Within r²SCAN + SOC + a Boltzmann size-effect model, Al8Mo3 (space group C2/m) (averaged over orientations, single crystal with fully diffuse surfaces) (remark: not checked against measurements; its bulk resistivity comes from a calculation that missed its lab check; it has a gap in HSE06, so may be no metal) is found to have a thin-film resistivity at 295 K and 5 nm thickness of 786 μΩ cm, a thin-film resistivity at 295 K and 10 nm thickness of 549 μΩ cm, a thin-film resistivity at 295 K and 20 nm thickness of 409 μΩ cm and a thin-film resistivity at 295 K and 50 nm thickness of 309 μΩ cm.
Within ωB97M-V//ωB97X-D3(BJ), the gas-phase dissociative ionization e⁻ + SiH3Et → SiH2Et⁺ + H + 2 e⁻ (remark: not checked against measurements) is found to have a 0 K thermochemical threshold energy of 10.89 eV.
H at the Cu/β-Si3N4 coincidence phase boundary, (111) plane of Cu against (0001) plane of β-Si3N4 (one solute atom per 0.50 nm², matched at 9:1 surface cells, rotated by 0°, Si3N4 strained by -0.3% and -0.3%) was studied in DFT-PBEsol (remark: the same calculation in r2SCAN missed its lab check; an idealized interface, with no sites tried inside the Si3N4; the fracture surfaces are metastable; the conductor would break within itself first), where its Rice-Wang strengthening energy per solute atom (positive = strengthening, negative = embrittling), solute remaining on the Cu surface equals -0.71 eV.
Within HSE06 on r²SCAN geometries, an O atom (bonded to 1 In and 2 Ga; 2.81 Å from the defect) at interstitial H (charge -1; as a hydroxyl; nearest metals Ga at 2.4 Å, In at 2.5 Å, In at 2.8 Å, Ga at 2.9 Å and Ga at 3.0 Å) in a-In-Ga-O (cation ratio In:Ga = 1:2) (remark: such values missed their lab check; a learned potential made the glass; it may ionize in a larger cell; metals trap two of the electrons, and in HSE06 such forms are almost never as stable as charge +1) is found to have a C_Q(¹⁷O) of 5.41 MHz.
wurtzite GaN co-doped with Zn (16.7% of cation sites) and Si (16.7% of cation sites) (stress-free, one quasi-random Ga32Zn8Si8N48 cell, single domain) was studied in DFT (LDA) (remark: not checked against measurements), where its 33 component of the piezoelectric stress tensor e equals 0.79 C/m2, its 31 component of the piezoelectric stress tensor e equals -0.45 C/m2, its 15 component of the piezoelectric stress tensor e equals -0.31 C/m2 and its clamped-film piezoelectric coefficient e31,f equals -0.66 C/m2.
Within r²SCAN+rVV10, the reaction [C6H6N]* + MoCl5 → Cl* + [C6H6N]MoCl4 at a full inhibitor layer of aniline (bound by aniline → C6H6N* + ½ H2; 4.3 per nm²) on clean (110) surface of NiAl (0.92 nm² cell) (remark: not checked against measurements; a lower path may exist; from a constrained structure, not a true saddle; the top may be a constrained point on the way into the layer) is found to have an energy of the transition state with respect to the separated reactants of 0.89 eV.
Re replacing B (Re_B) in hexagonal BN was studied in r²SCAN+rVV10 (remark: the spin is unsure), where its local magnetic moment on the Re atom in charge state -1, within its PAW sphere equals 0.78 μ_B.
the aqueous cleavage of the Ga-P bond of Ga(OH)2(H2O)-PH2 (a cluster model of GaP) by HF2⁻ (3 further explicit waters, etchant at 1 mol/L, a path on which the metal first binds the new group) was studied in B3LYP-D4/C-PCM (remark: this method missed its lab check; the metal has fewer neighbors than in many solids, so may react far more easily than its film; the metal may hold too few waters; ωB97M-V's barriers on metals are below measured ones), where its ΔG(lower → upper point) at T = 25 °C using the barrier-determining pair from ωB97M-V equals 66.6 kJ mol⁻¹.
Within PBE0-D3(BJ)//ωB97X-D3(BJ), gaseous RuBr3⁺ (triplet, cation of: ruthenium tribromide) (remark: a ground state's spin is unsure) is found to have an electronic energy of the quintet relative to the triplet of -0.02 eV.
Within transition-state theory on PBEsol, a single Ru adatom on Cu(100) with Mn in a quarter of its top layer (remark: not checked against measurements; functionals disagree on its spin; the added element's arrangement is assumed) is found to have an adatom hop rate per path along the easy diffusion direction at 25 °C of 2.5e-07 s⁻¹, an adatom hop rate per path along the easy diffusion direction at 100 °C of 0.0018 s⁻¹, an adatom hop rate per path along the easy diffusion direction at 250 °C of 43 s⁻¹ and an adatom hop rate per path along the easy diffusion direction at 400 °C of 12000 s⁻¹.
An O atom (bonded to 1 In and 2 Ga; 3.37 Å from the defect) at an O vacancy (charge 0; the missing O was bonded to 4 Ga; nearest metals Ga at 1.3 Å, Ga at 1.6 Å, Ga at 2.3 Å, Ga at 2.3 Å and Ga at 3.4 Å) in a-In-Ga-O (cation ratio In:Ga = 1:5) was studied in DFT-r2SCAN (remark: not checked against measurements; a learned potential made the glass; with the core hole its sign may differ), where its initial-state O 1s core-level shift (CLS) from the mean O binding energy in the defect-free film equals 0.48 eV and its initial-state chemical shift of the O 1s XPS binding energy from the same atom's defect-free value equals 0.17 eV.
A Zn atom (bonded to 4 O; 3.84 Å from the defect) at an O vacancy holding one H (charge -1; as H on metal; the missing O was bonded to 4 Zn; nearest metals Zn at 1.3 Å, Zn at 1.7 Å, Zn at 1.7 Å, Zn at 2.8 Å and In at 3.3 Å) in amorphous In-Zn oxide (In:Zn = 1:3) was studied in DFT-r2SCAN (remark: not checked against measurements; a learned potential made the glass; it may ionize in a larger cell; metals trap two of the electrons, and in HSE06 such forms are almost never as stable as charge +1; includes a lasting rearrangement of the glass; without the cell's charged background, about 0.2 eV higher per unit of positive charge; with the core hole its sign may differ), where its initial-state Zn 1s core-level shift (CLS) from the mean Zn binding energy in the defect-free film equals 0.01 eV and its initial-state chemical shift of the Zn 1s XPS binding energy from the same atom's defect-free value equals -0.15 eV.
the elementary step Ni(CO)3* → Ni(CO)2* + CO* on NiSi(111) with mixed Ni/Si termination was studied in RPBE//rev-vdW-DF2 (remark: this method puts whole depositions too far uphill), where its reaction energy relative to isolated adsorbed species, without coadsorbate interactions equals -0.56 eV.
Er-doped polar orthorhombic HfO2 (Pca2₁) with Er on 6.25% of cation sites and charge-compensating vacancies on 1.56% of O sites (stress-free, one quasi-random Hf30Er2O63 cell) was studied in r²SCAN+rVV10, where its effective coordination number of erbium equals 6.4, its mean bond distance of Er to its bonded neighbours equals 2.245 Å, its effective coordination number of hafnium equals 6.7, its mean bond distance of Hf to its bonded neighbours equals 2.129 Å, its effective coordination number of oxygen equals 3.4 and its mean bond distance of O to its bonded neighbours equals 2.133 Å.
the loss of one H atom from adsorbed CH4 to the Al/Co-terminated CoAl(110) surface, leaving CH3* and H* was studied in optB88-vdW//rev-vdW-DF2 (remark: not checked against measurements), where its reaction energy relative to isolated adsorbed species, without coadsorbate interactions equals -0.29 eV.
MnCp2 adsorbed on α-cristobalite SiO2(101) with 4.9 single silanols per nm² (coverage 0.61 per nm², intact) was studied in r²SCAN+rVV10, where its net QTAIM charge of the adsorbate equals 0.06 e, its vacuum level shift upon adsorption equals -0.07 eV and its absolute value of the Hirshfeld magnetic moment on the adsorbate equals 4.92 μ_B.